Simulation summary

When H2S adsorbed on hydroxylated bixbyite In2O3(111), with 3.4 bridging OH per nm² (coverage 0.56 per nm², intact) is calculated with ωB97M-V//r2SCAN+rVV10 (remark: not checked against measurements; at best metastable, as a reacted form is lower in r2SCAN+rVV10), the ΔE_ads (negative means binding) is -0.52 eV.
When the gas-phase dissociation SiMe3(StBu) → SiMe2(StBu) + CH3 is calculated with ωB97M-V//ωB97X-D3(BJ) (remark: not checked against measurements), the dissociation energy at 0 K is 3.90 eV.
We ran r2SCAN ΔSCF on r2SCAN+rVV10 geometries on a surface Ru atom (bonded to 6 Al and 4 Ru, and to F of the adsorbate; level with the adsorbate-free surface's top heavy atom) beside intact adsorbed WF6 on clean RuAl(110) (adsorbate coverage of 1.00 per nm²) (remark: its lab check passed, but had no case like this; partly dissociated, with a bond stretched by over 18%; at best metastable, as a reacted form is lower) and found that its Ru 3d5/2 CLS relative to the substrate component is -0.04 eV, its initial-state term of ΔEB(Ru 3d5/2) relative to the substrate line is 0.05 eV and its Ru 3d5/2 XPS shift due to final-state effects, measured from the substrate's own peak is -0.09 eV.
When HfCp(NMe2)3 adsorbed on Ge(100)-(2×1), with one H on each dimer atom (coverage 0.78 per nm², intact) is calculated with r2SCAN+rVV10 (remark: not checked against measurements), the ΔE_ads (negative means binding) is -0.70 eV.